Simulation summary

Formula & Space group & Case & Theory & Result \\
\hline
Cu$_{2}$V$_{3}$Ta & C2/m & - & PET-OMAD-S (machine-learned potential) & arithmetic mean of the Voigt and Reuss shear moduli 51.34 GPa; VRH-averaged elastic modulus E 139.9 GPa; maximum zone-centre phonon frequency ω$_{max}$ of the modelled cell 296.5 cm-1; relative energy vs. Amm2 ordering -1.954 meV/atom; Poisson's ratio (Hill) 0.362; speed of sound (longitudinal, polycrystalline) 4.967 km/s \\
ZrMg$_{2}$GeO$_{6}$ & R3 & - & rigid-ion Morse (force field) & arithmetic mean of the Voigt and Reuss shear moduli 105.6 GPa; VRH-averaged elastic modulus E 271.1 GPa; second-order elastic constant C$_{11}$ 351.4 GPa; second-order elastic constant C$_{12}$ 130.5 GPa; second-order elastic constant C$_{13}$ 144.4 GPa; second-order elastic constant C$_{33}$ 344.2 GPa \\
Al$_{5}$Ga$_{2}$As$_{2}$Sb$_{5}$ & R3m & - & PET-OMat-S (machine-learned potential) & arithmetic mean of the Voigt and Reuss shear moduli 30.20 GPa; VRH-averaged elastic modulus E 75.79 GPa; second-order elastic constant C$_{11}$ 96.45 GPa; second-order elastic constant C$_{12}$ 31.89 GPa; second-order elastic constant C$_{13}$ 25.07 GPa; second-order elastic constant C$_{33}$ 106.4 GPa \\
In$_{2}$Ca$_{3}$As$_{4}$ & C2/m & - & PET-OMat-S (machine-learned potential) & arithmetic mean of the Voigt and Reuss shear moduli 13.29 GPa; VRH-averaged elastic modulus E 35.65 GPa; Poisson's ratio (Hill) 0.341; speed of sound (longitudinal, polycrystalline) 3.474 km/s; S-wave velocity of the polycrystalline material 1.706 km/s; Debye temperature from elastic constants 191.9 K \\
Au$_{3}$Ag$_{5}$ & P4/mmm & - & EAM (force field) & arithmetic mean of the Voigt and Reuss shear moduli 29.97 GPa; VRH-averaged elastic modulus E 82.81 GPa; second-order elastic constant C$_{11}$ 169.4 GPa; second-order elastic constant C$_{12}$ 76.56 GPa; second-order elastic constant C$_{13}$ 105.4 GPa; second-order elastic constant C$_{33}$ 134.7 GPa \\
Ti$_{5}$Co$_{6}$Ta & Cmmm & - & PET-OMat-S (machine-learned potential) & arithmetic mean of the Voigt and Reuss shear moduli 60.28 GPa; VRH-averaged elastic modulus E 160.7 GPa; Poisson's ratio (Hill) 0.333; speed of sound (longitudinal, polycrystalline) 5.518 km/s; S-wave velocity of the polycrystalline material 2.759 km/s; Debye temperature from elastic constants 386.8 K \\
NiMg$_{2}$O$_{4}$ & Cmmm & - & MACE-MPA-0 (machine-learned potential) & arithmetic mean of the Voigt and Reuss shear moduli 56.92 GPa; VRH-averaged elastic modulus E 145.2 GPa; Poisson's ratio (Hill) 0.275; speed of sound (longitudinal, polycrystalline) 6.907 km/s; S-wave velocity of the polycrystalline material 3.847 km/s; Debye temperature from elastic constants 581.2 K \\
Rh2Al2Sn & P-3m1 & on the lattice of Rh2In2Sn & PET-OMAD-S (machine-learned potential) & arithmetic mean of the Voigt and Reuss shear moduli 36.21 GPa; VRH-averaged elastic modulus E 94.23 GPa; second-order elastic constant C$_{11}$ 134.9 GPa; second-order elastic constant C$_{12}$ 57.17 GPa; second-order elastic constant C$_{13}$ 59.00 GPa; second-order elastic constant C$_{33}$ 98.48 GPa \\
Co$_{8}$MoNb$_{2}$Ta & P3m1 & - & MACE-MPA-0 (machine-learned potential) & arithmetic mean of the Voigt and Reuss shear moduli 75.81 GPa; VRH-averaged elastic modulus E 203.7 GPa; second-order elastic constant C$_{11}$ 332.2 GPa; second-order elastic constant C$_{12}$ 166.6 GPa; second-order elastic constant C$_{13}$ 159.1 GPa; second-order elastic constant C$_{33}$ 315.5 GPa \\
C$_{16}$Co$_{2}$F$_{24}$Se$_{8}$ & P$\bar{1}$ & - & rVV10 & arithmetic mean of the Voigt and Reuss shear moduli 5.05 GPa; VRH-averaged elastic modulus E 13.56 GPa; maximum spin magnetic moment on a single atom 0.789 μ_B; Poisson's ratio (Hill) 0.342 \\
SnZr$_{5}$N$_{8}$ & F$\bar{4}$3m & - & PET-OMAD-S (machine-learned potential) & arithmetic mean of the Voigt and Reuss shear moduli 94.12 GPa; VRH-averaged elastic modulus E 243.8 GPa; second-order elastic constant C$_{11}$ 288.9 GPa; second-order elastic constant C$_{12}$ 153.5 GPa; second-order elastic constant C$_{44}$ 117.4 GPa; Poisson's ratio (Hill) 0.295 \\
ordered HfS$_{0.5}$Se$_{1.5}$ & P3m1 & - & PET-OMat-S+D3(BJ) (machine-learned potential) & arithmetic mean of the Voigt and Reuss shear moduli 27.99 GPa; VRH-averaged elastic modulus E 68.05 GPa; second-order elastic constant C$_{11}$ 123.9 GPa; second-order elastic constant C$_{12}$ 28.36 GPa; second-order elastic constant C$_{13}$ 11.52 GPa; second-order elastic constant C$_{33}$ 49.21 GPa \\